Ga3PSb2 (No. 156), neutral Sb vacancy (site 2 of 2), 24-atom cell, chemical potentials of the pure elements by LDA (remark: doubtful: it includes the strain energy of another functional's geometry) -> energy of formation 2.54 eV
In2AlBSb4 (No. 8) by PET-OMAD-S (machine-learned potential) -> lowest ω_opt(Γ) (< 0 if imaginary) 28.15 cm⁻¹
rutile stannic oxide(101) (No. 136), 10.7-Å-thick slab by PBEsol+D3(BJ) (remark: doubtful: it includes the strain energy of another functional's geometry) -> surface energy 1.98 J m⁻²
KFeF3 (Pm-3m), O substituting for F, 16.7% O by HSE06 (remark: doubtful: the result may have an error that comes from the set-up or the analysis) -> maximum local spin moment 3.831 μB
Zn3CdSSeTe2 (No. 38) by Stillinger-Weber (force field) -> average volume per atom 26.1 A^3/atom
Cu4ZnCdO8 (F-43m) by r²SCAN -> average volume per atom 10.8 A^3/atom
TiIrSi (Pnma) by PBEsol -> enthalpy of formation -1.04 eV/atom
Ti6CoS2 (No. 157), neutral S vacancy, 27-atom host supercell by r2SCAN+rVV10 -> DOS within ~0.4 eV of E_F 0.860 states/eV per atom
WFePd6 (P4/mmm), Mn substituting for Fe, 1 in 4 by HSEsol (remark: doubtful: the run may have ended in a false, metastable or unconverged electronic or spin state) -> DOS within ~0.4 eV of E_F 0.373 states/eV per atom, electron spin polarization in an energy window around E_F 12.02 %, net magnetic moment of the simulation cell (spin only) 19.54 μB, maximum local spin moment 4.540 μB
PdAuCu3(001) (No. 15), 4.3-Å-thick slab by r²SCAN -> calculated bandgap 0.00 eV
Li4SeO5(001) (No. 15), 15.5-Å-thick slab by PBEsol -> calculated bandgap 2.63 eV
MgCe (No. 221), neutral Mg vacancy, 32-atom host supercell by PBEsol (remark: doubtful) -> DOS within ~0.4 eV of E_F 5.194 states/eV per atom
Zr2BiO2 (I4/mmm), (101) surface, 10.6 Å film by r²SCAN -> DOS within ~0.2 eV of E_F 0.362 states/eV per atom
Mg3CdGe2 (No. 224) by SCAN (remark: doubtful: it includes the strain energy of another functional's geometry) -> mixing energy relative to Mg2Ge and Cd2Ge in the Fm-3m structure -7.754 meV/atom
SnGeSSe (No. 11), freestanding sheet, 1-layer by r2SCAN+rVV10 -> ionization potential (IP) 4.94 eV
HfZrGe2 (No. 26), substitutional Pb on the Ge site (next to 2 Ge, 4 Hf and 3 Zr), site fraction 1/16 by HSE06 -> DOS within ~0.4 eV of E_F 0.239 states/eV per atom
NbW4CN4 (P3m1), P substituting for N (site 3 of 4), 8.33% P by OFR2 -> DOS within ~0.4 eV of E_F 0.403 states/eV per atom
AgZn2 (No. 194) by PBEsol (remark: doubtful) -> DOS within ~0.4 eV of E_F 0.194 states/eV per atom
α-magnesium sesquicarbide(100), 7.9-Å-thick slab by PBEsol -> CBM depth below vacuum 3.95 eV
half-Heusler TmPtSb(110), 4.6-Å-thick slab by PBEsol -> surface energy 1.03 J m⁻²
hexagonal pentatitanium trisilicide by r2SCAN+SOC -> DOS within ~0.4 eV of E_F 0.640 states/eV per atom
W2N3 (ditungsten trinitride), freestanding sheet by BEEF-vdW -> DOS within ~0.4 eV of E_F 0.390 states/eV per atom
GaAl2PAs2(001) (No. 71), 22.7-Å-thick slab by LDA -> WF 4.90 eV
SrPdSn3 (I4mm), neutral Pd vacancy, 25-atom cell by r²SCAN -> mean outward displacement of first-shell atoms from the defect site -0.154 Å, largest displacement magnitude among host-lattice atoms 0.219 Å
Mg4Cu5Zn (No. 123) by r²SCAN -> enthalpy of formation -0.07 eV/atom
Y4HfZr2O12 (P-1) by r²SCAN -> enthalpy of formation -3.93 eV/atom
CoPdAs6 (No. 12) by LDA (remark: doubtful: it includes the strain energy of another functional's geometry) -> enthalpy of formation -0.29 eV/atom
Cu5Zn6 (No. 71) by vdW-DF3-opt1 -> DOS within ~0.4 eV of E_F 0.269 states/eV per atom
Sc3FeGa3Sn2(10-10) (No. 189), 6.0-Å-thick slab by r²SCAN -> DOS within ~0.2 eV of E_F 0.568 states/eV per atom
Mg5Cu4Zn(101) (No. 123), 9.2-Å-thick slab by PBEsol -> DOS within ~0.2 eV of E_F 0.359 states/eV per atom
Pb4MgTe3Se2 (I4mm) by PET-OMat-S (machine-learned potential) -> average volume per atom 32.2 A^3/atom
cubic aluminium phosphide by LDA -> calculated max. energy gap near E_F 1.458 eV, calculated gap between the highest occupied and lowest unoccupied levels 1.458 eV; vs observed: band gap 2.52 eV (0 K, indirect)